DFT results

Q: What does PBEsol on HSE06 geometries give for a defect pair of substitutional Zn and an interstitial F atom (Zn_Si–Fᵢ) in Si (silicon) (charge 0, spin 1/2, about Cs symmetry, nucleus: Si with 4 Si at 2.35 to 2.36 Å, 3.68 Å from the atom with the most spin)?
A: The atomic spin population (Voronoi partitioning) is 0.036 electrons.